Computed values

formula & space group & system & method & work function [eV] \\
\hline
Au$_{3}$Cu$_{2}$In (010) & Cmmm & slab thickness = 6.5 Å & r2SCAN & 4.49 \\
Ta$_{3}$Ag$_{2}$ & - & thin (110)-oriented layer, ≈7 Å thick, Ag → Au substitution at the outermost Ag sites & r2SCAN & 4.74 \\
MnGaSi & I4/mmm & (001) surface, 9.2 Å film & r2SCAN & 3.60 \\
WRu$_{5}$ (10$\bar{1}$0) & P$\bar{6}$2m & slab thickness = 16.3 Å & HSE06 & 4.38 \\